DFT results

Within GGA-PBEsol, the (001) surface plane of Fe2Pt2Ni5 (space group C2/m) (film thickness 18.7 Å) is found to have a mean density of states in a window of roughly ±0.2 eV centred on EF of 1.083 states/eV per atom, a spin polarization P close to the Fermi level of -66.02 % and a largest local spin magnetic moment μ_spin of 2.946 μ_B.